HSE06 hybrid DFT gives InBiTe2(11-20) surface (R3m) (13.1 Å film) an electron affinity χ of 3.7 eV.

WC predicts that ordered Mg0.5Cd0.5Se (P-4m2) has an electron band mass of 0.13 m_0.

r2SCAN meta-GGA predicts that CoPd2(001) surface (I4/mmm) (5.5 Å film) (remark: doubtful) has a workfunction of 4.7 eV.

r2SCAN meta-GGA gives BaYSb (I4/mmm) a near-Fermi-level density of states (DOS, window half-width ≈ 0.4 eV) of 1.103 states/eV per atom.

MS0 gives the (110) surface of MgScPtAu (F-43m) (11.5 Å film) a near-Fermi-level density of states (DOS, window half-width ≈ 0.2 eV) of 0.562 states/eV per atom.

HSE06+D3 predicts that neutral Va_Hf in ordered Hf0.5Zr0.5SSe (P2_1/m) (24-atom cell) has a mean outward displacement of first-shell atoms from the defect site of -0.242 Å and a maximum displacement of a host atom from its unrelaxed position of 1.836 Å.

r²SCAN+rVV10 gives Pb_Bi in CsBiO2 (C2/c) (1 in 8) a M_tot per cell of 1 μB and a largest local spin magnetic moment μ_spin of 0.181 μB.

HSE06 hybrid DFT gives CsCaSbCl6(11-20) surface (P312) (10.5 Å film) a surface energy per unit area of 0.2 J m⁻².